First-principles data

Q: What does r2SCAN give for an O atom (bonded to 1 In and 2 Zn; to 1 In and 3 Zn without the defect; 3.81 Å from the defect) at interstitial H (charge -1; as H on metal; nearest metals In at 1.9 Å, In at 2.1 Å, Ga at 3.1 Å, Zn at 3.3 Å and Zn at 3.5 Å) in low-density a-InGaZnO$_{4}$ (ρ = 5.24 g/cm³) (remark: such values missed their lab check; a learned potential made the glass; usually not the lowest form at this charge)?
A: The C_Q (e²qQ/h) of ¹⁷O is 2.55 MHz and the asymmetry parameter η of the electric field gradient tensor is 0.44.